Calculated properties

formula; system; theory; remark; ⟨ICOHP⟩ of intact W–W back bonds, before modification, surface W sites taking up 2 added N [eV]; avg. ICOHP (W–W back bonds, intact), after modification, surface W bound to 2 added N [eV]
initially bare W(110), after adsorbing 7.1 N per nm²; 0.85 nm² cell; r2SCAN+rVV10; from a provisional projection; -2.60; -2.01